crystal	symmetry	system	functional	result	measured
FeCu₂SiSe₄	I-42m, #121	-	Boltzmann equation in the hybrid HSE06	share of the lattice thermal conductivity that is tunnelling between modes at 300 K by the Boltzmann equation in HSE06 2.45 %; mean width of the phonons, as a share of their frequency, at 300 K by the Boltzmann equation in HSE06 2.16 %	-
Mg₃H₄O	Cmcm, #63	-	r2SCAN+rVV10	formation energy -0.91 eV per atom	-
copper rhodium telluride (CuRhTe)	Pnma, #62	-	r2SCAN+rVV10	formation energy -0.04 eV per atom	-
ordered Ag₃Sn₁.₅Ge₂Si₁.₅P₆	R3, #146	-	r2SCAN with the gap of HSE06, with independent particles	film's extinction coefficient k at 365 nm 2.50; film's refractive index n at 365 nm 3.99	-
chalcopyrite magnesium silicon phosphide	-	temperature: 300	r2SCAN	lattice thermal conductivity in its best direction at 300 K by the Boltzmann equation in r2SCAN 26.64 W/(m K); mean lattice thermal conductivity with one isotope of each element at 300 K by the Boltzmann equation in r2SCAN 27.08 W/(m K); share of the heat-carrying phonons' scattering that is by four-phonon collisions at 300 K by the Boltzmann equation in r2SCAN 6.3 %; free path beyond which half of the heat is carried at 300 K by the Boltzmann equation in r2SCAN 202.4 nm; lattice thermal conductivity along a at 300 K by the Boltzmann equation in r2SCAN 26.64 W/(m K); lattice thermal conductivity along b at 300 K by the Boltzmann equation in r2SCAN 26.64 W/(m K)	-
indium aluminum fluoride (InAl₂F₇)	Pmc2₁, #26	-	r2SCAN	volume 13.0 Å³ per atom	-
cubic tungsten carbide	-	-	r2SCAN	spin polarisation of the current, negative for the minority spin 0.00 %; lowest plasma frequency of any direction 9.63 eV; highest plasma frequency of any direction 9.63 eV; resistivity times mean free path 4.7 10⁻¹⁶ Ω m²; resistivity times mean free path, along the best axis 4.7 10⁻¹⁶ Ω m²; resistivity times mean free path, along the worst axis 4.7 10⁻¹⁶ Ω m²	-
WO3	P21/c	-	r2SCAN	calculated least direct gap 2.19 eV	WO3 (monoclinic, P21/c): band gap = 2.79 eV (powder, sheet-like crystals with predominant {002} facets)
potassium strontium oxide (K₅Sr₂O₂)	I-42m, #121	-	time-dependent r2SCAN	main peak of electron energy loss by TDDFT 2.8 eV	-
magnesium rhodium titanium oxide (MgRh₂TiO₆)	Pc, #7	-	r2SCAN+U	net magnetic moment 0.00 μB per atom	-
SnMoO4	I41/a	-	HSE06	calculated least direct gap 2.65 eV; calculated band gap with spin-orbit coupling 2.42 eV	-
GeSb₂Se₄	R3m, #160	-	r2SCAN+rVV10	shear modulus 23 GPa; Young's modulus 57 GPa	-